DFT results

Within GGA-PBEsol, rhombohedral HfZrO4 (space group R-3m, #166) is found to have a mean electron effective mass of 0.83 m_e.

Within PET-OMAD-S (machine-learned potential), trigonal SrZn2N2 (space group P-3m1, #164) (remark: without LO-TO splitting) is found to have a highest zone-center phonon frequency of 463 cm-1.

Within r2SCAN+D3(BJ), monoclinic GaSe (space group C2/m, #12) is found to have a lowest optical phonon at the zone centre (negative if imaginary) of 97.12 cm⁻¹.

Within rev-vdW-DF2, trigonal Ge2SbGaS5 (space group P3m1, #156) is found to have a computed smallest direct gap of 0.539 eV.

orthorhombic Ta2Si2CGe3 (space group Cmm2, #35) (at 8 GPa) was studied in LDA, where its lattice constant a equals 8.670 Å, its lattice constant b equals 15.65 Å, its lattice constant c equals 3.421 Å, its density equals 9.271 g/cm³, its mean distance to the nearest neighbour equals 2.280 Å and its shortest distance from Ge to its first shell of neighbours equals 2.450 Å.

LaTi2BiO6 (space group R32) was studied in r²SCAN, where its formation energy equals -2.9 eV/atom.

Within GGA-PBEsol, orthorhombic Ga4PAs2Sb (space group Pmm2, #25) is found to have a shear modulus (Hill average) of 41.66 GPa, a Young's modulus (Hill average) of 103.7 GPa, a Poisson's ratio (Hill average) of 0.244, a Vickers hardness (empirical estimate) of 6.291 GPa and a longitudinal speed of sound in a polycrystal of 4.876 km/s.

orthorhombic NbV3O8 (space group Pmmm, #47) was studied in GGA-PBE, where its net magnetic moment equals 0.3 μB/atom.

Within LDA, hexagonal VReS4 (space group P-6m2, #187) (at 2 GPa) is found to have a density of states within about 0.2 eV of the Fermi level of 0.836 states/eV per atom.

Nb4AsP3 (space group C2) was studied in GGA-PBEsol, where its volume equals 16 Å³/atom.

Within WC, tetragonal Pb3S2Se (space group I4/mmm, #139) (+0.8% biaxial strain in the (001) plane) is found to have a mean electron effective mass of 0.14 m_e.

Within WC, orthorhombic SnGeSi2O8 (space group Imm2, #44) (remark: doubtful: it includes the strain energy of another functional's geometry) is found to have a formation energy of -2.1 eV/atom.